DFT results

[HSE06 ΔSCF on r2SCAN geometries] InGaZnO4 (amorphous, low density, 5.24 g/cm³), O atom (of a hydroxyl; neighbours Ga at 1.86 Å (which has 4 O), Ga at 1.93 Å (4 O); H at 0.997 Å; 1.0 Å from the defect) at interstitial H (charge +1; as a hydroxyl; nearest metals Ga at 2.4 Å, Ga at 2.5 Å, Zn at 2.9 Å, Zn at 3.1 Å and Ga at 3.2 Å) (remark: a learned potential made the glass; without the cell's charged background, about 0.2 eV higher per unit of positive charge): O 1s chemical shift in binding energy, referenced to the average of all O sites in the defect-free film = 1.97 eV
[PBEsol ΔSCF on r2SCAN+rVV10 geometries] bare Cu(111), O atom (bonded to C, and to Cu of the surface) of intact adsorbed acetic acid, coverage 1.14 per nm² (remark: not checked against measurements): O 1s binding energy shift relative to O bonded to C in gas-phase AcOH (work function of the adsorbate-free surface added) = -1.17 eV